Computed values

* amorphous InGaZnO4 of low density (5.53 g/cm³), Zn atom (bonded to 4 O; 3.69 Å from the defect) at an O vacancy holding two H (charge 0; as two H on metals; the missing O was bonded to 4 In; nearest metals In at 2.1 Å, In at 2.3 Å, In at 2.3 Å, In at 2.5 Å and Zn at 3.5 Å): r2SCAN (remark: not checked against measurements; a learned potential made the glass; the structure isn't a minimum in HSE06; with the core hole its sign may differ) initial-state Zn 1s core-level binding energy shift relative to the Zn average in the defect-free film -0.16 eV, Zn 1s binding energy shift in the initial-state approximation, relative to the same atom without the defect -0.08 eV